First-principles data

dolomite-type BaTi(BO3)2 (R-3) / r2SCAN / heat of formation -3.05 eV/atom
CdSiSb2 (I-42d, no. 122) / HSEsol / magnetization M 0.00 μB/atom
AgZn2BO4 (I-42m, no. 121) / DD-RSH-CAM with spin-orbit coupling / calculated difference between the lowest direct and fundamental band gaps (E_dir − E_g) in DD-RSH-CAM 1.08 eV
BaGa2B2O7 (Cmcm, no. 63) / DD-r2SCANH with spin-orbit coupling / calculated electronic band gap 7.89 eV
Zr-Ni-Sn compound Zr5NiSn3 (P6_3/mcm, no. 193), (11-20) face, spin-restricted / PBEsol / electron work function 4.18 eV
yttrium silicide YSi3 (I4/mmm, no. 139), helium in an interstitial position / r2SCAN / He binding energy (one added atom) -2.29 eV / lattice volume expansion due to a single helium interstitial 11.3 Å^3 / net cell magnetic moment change ΔM for one added He atom 0.00 μB
LiTaTeO6 (R3, no. 146) / HSE06 / heat of formation -1.94 eV/atom
Ti2Te (Pnma) / r2SCAN (remark: the magnetic order is undecided) / highest magnetic moment on any atom 0.27 μB / magnetization 0.00 T / absolute value of the spin polarization at E_F 0.00 % / energy advantage of parallel spin alignment over the best alternative arrangement -1 meV per magnetic atom